Q: What does PBEsol on rescaled r²SCAN geometries give for cleavage fracture on a (001) plane decorated with Ir_Mo substitutional defects in MoSi2 (space group I4/mmm) (C11b structure, 2.44 Ir per nm² or 1 per 4 primitive cells of the plane, charge-neutral cell, cleaved between atomic planes 1.33 Å apart, Si-terminated on both sides) (remark: not checked against measurements)?
A: The change in work of separation per Ir solute atom vs. the undoped crystal, without surface relaxation is -1.28 eV, the ideal cleavage strength (rigid separation, estimated at the opening where the r2SCAN stress peaks) is 33.6 GPa and the relative change in cohesive strength vs. the pure crystal (estimated at the r2SCAN peak-stress separation) is -6.1 %.